First-principles data

Calculations on an O atom (bonded to 1 Ga and 3 Zn at 1.85 to 2.05 Å) in amorphous InGaZnO4 generated with a cooling rate of 3 K/ps (defect-free, quenched sample 1) with r²SCAN with semicore states (remark: such values missed their lab check; a learned potential made the glass) yield a ¹⁷O quadrupole coupling constant (C_Q) of 2.22 MHz.